{"compound": "tetragonal Al3Zn4Rh4Ir4Ge", "space_group": "#111", "method": "r2SCAN meta-GGA", "density of states within about 0.4 eV of the Fermi level [states/eV per atom]": 0.222}
{"compound": "orthorhombic CoV11", "space_group": "#71", "system": "+1.2% uniaxial strain along [001]", "method": "DFT (PBEsol)", "density of states within about 0.4 eV of the Fermi level [states/eV per atom]": 1.273, "energy relative to the unstrained cell [meV/atom]": 0.701, "uniaxial stress, positive in tension [GPa]": 1.144}
{"compound": "tetragonal AgNiCr2", "space_group": "#123", "method": "DFT-LDA", "density of states within about 0.4 eV of the Fermi level [states/eV per atom]": 1.102, "shear modulus (Hill average) [GPa]": 93.22, "Young's modulus (Hill average) [GPa]": 240.9, "highest zone-centre vibration of the computed cell [cm⁻¹]": 291.8, "largest spin moment on one atom [μB]": 1.598, "magnetocrystalline anisotropy (positive for an easy axis) [meV/atom]": 0.023}
{"compound": "orthorhombic ZnPt6Nb", "space_group": "#38", "method": "DFT (PBEsol)", "density of states within about 0.4 eV of the Fermi level [states/eV per atom]": 0.468, "energy relative to the P4/mmm order [meV/atom]": 5.069}
{"compound": "MoWSi4", "space_group": "P4/nmm", "method": "revTPSS", "density of states within about 0.4 eV of the Fermi level [states/eV per atom]": 0.106}
{"compound": "monoclinic V2MnS2Se2", "space_group": "#12", "system": "spins parallel", "method": "WC", "density of states within about 0.4 eV of the Fermi level [states/eV per atom]": 0.665, "spin polarisation near the Fermi level [%]": 4.96, "largest spin moment on one atom [μB]": 3.826}
{"compound": "tetragonal V8N", "space_group": "#136", "method": "DFT (PBEsol)", "density of states within about 0.4 eV of the Fermi level [states/eV per atom]": 1.029, "shear modulus (Hill average) [GPa]": 71.03, "Young's modulus (Hill average) [GPa]": 192.2, "elastic constant C11 [GPa]": 309.6, "elastic constant C12 [GPa]": 187.2, "elastic constant C13 [GPa]": 154.1}
{"compound": "tetragonal Al3FeRu4", "space_group": "#123", "system": "-2.25% uniaxial strain along [001]", "method": "r2SCAN meta-GGA", "density of states within about 0.4 eV of the Fermi level [states/eV per atom]": 0.630, "largest spin moment on one atom [μB]": 2.814, "energy relative to the unstrained cell [meV/atom]": 6.283, "uniaxial stress, positive in tension [GPa]": -6.384}
{"compound": "orthorhombic Sn7Co2La3", "space_group": "#65", "method": "TM", "density of states within about 0.4 eV of the Fermi level [states/eV per atom]": 0.608}
{"compound": "orthorhombic SiGe10C3", "space_group": "#44", "method": "GFN1-xTB (tight binding)", "density of states within about 0.4 eV of the Fermi level [states/eV per atom]": 0.190}
{"compound": "tetragonal Mo13Nb2Ta", "space_group": "#123", "method": "HSE06 hybrid DFT", "remark": "doubtful", "density of states within about 0.4 eV of the Fermi level [states/eV per atom]": 0.357}
{"compound": "Ir2Pd2CoNi3Si4", "space_group": "Pmm2", "method": "r2SCAN meta-GGA", "density of states within about 0.4 eV of the Fermi level [states/eV per atom]": 0.506, "energy relative to the Fmm2 order [meV/atom]": 3.504}